Simulation summary

Au₃In in Pm3̄m, Auᵢ⁰, Au-rich limit, 32-atom supercell / DFT-r2SCAN (remark: doubtful) / ΔEf 1.6 eV
YZr₂Pd₉ in P4/mmm, Va_Pd⁰ (site 2 of 4), 24-atom supercell, referenced to the pure elements / DFT-HSE06 (remark: doubtful: it includes the strain energy of another functional's geometry) / ΔEf 2.6 eV
Zn₂SnSe₄ in I4̄2m, Va_Se⁰, 35-atom supercell, referenced to the pure elements / MACE-MPA-0 (machine-learned potential) / ΔEf 1.6 eV
Sc₁₀Ga₃Sb₃ in P6̄2m, Ga_Sb⁰, 32-atom supercell, referenced to the pure elements / PET-OMat-S (machine-learned potential) / ΔEf 0.7 eV
InAlB₂N₄ in Pm, Va_B⁰ (site 1 of 2), 32-atom supercell, referenced to the pure elements / DFT-r2SCAN / ΔEf 6.4 eV
In₈Te₃Se₂S₃ in Cm, In_Te⁰ (site 1 of 3), 48-atom supercell, referenced to the pure elements / r2SCAN+SOC (remark: doubtful: it includes the strain energy of another functional's geometry) / ΔEf 0.3 eV
Pt₃Cu₂Al₁₀ in C2/m, Al_Pt⁰ (site 1 of 2), 45-atom supercell, referenced to the pure elements / DFT-r2SCAN (remark: doubtful) / ΔEf 3.0 eV
Cs₂TeI₄ in I4/mmm, Va_I⁰, 28-atom supercell, referenced to the pure elements / DFT-PBEsol / ΔEf 1.8 eV
Ti2In2N in R-3m, neutral O interstitial, 35-atom cell, from the pure elements / r2SCAN+D3(BJ)-ATM (remark: doubtful: it includes the strain energy of another functional's geometry) / ΔEf -2.9 eV
RuRhTe₄ in P2₁/c, Va_Te⁰ (next to 2 Rh, 1 Ru and 1 Te), 24-atom supercell, referenced to the pure elements / r2SCAN+SOC (remark: doubtful: it includes the strain energy of another functional's geometry) / ΔEf 2.0 eV
CeRu₂Ge₂ in I4/mmm, Va_Ce⁰, 25-atom supercell, referenced to the pure elements / BEEF-vdW (remark: doubtful: it includes the strain energy of another functional's geometry) / ΔEf 4.3 eV
MgIr₂In in P4/mmm, Mg_Ir⁰, 32-atom supercell, referenced to the pure elements / DFT-PBEsol / ΔEf -0.1 eV
Zr₆CN₂ in P3̄1m, Va_Zr⁰, 27-atom supercell, referenced to the pure elements / r2SCAN+D3(BJ) / ΔEf 4.2 eV
Hf₆TiC₅N₂ in Cm, Va_Hf⁰ (site 6 of 6), 42-atom supercell, referenced to the pure elements / DFT-r2SCAN / ΔEf 6.5 eV
Mo₁₂PtGe₃ in Pmmm, Va_Ge⁰ (site 2 of 2), 32-atom supercell, referenced to the pure elements / DFT-PBEsol / ΔEf 3.5 eV
WMo3Se5Te3 in Pm, neutral W-on-Te antisite (site 3 of 3), 24-atom cell, from the pure elements / r2SCAN+rVV10 / ΔEf 5.2 eV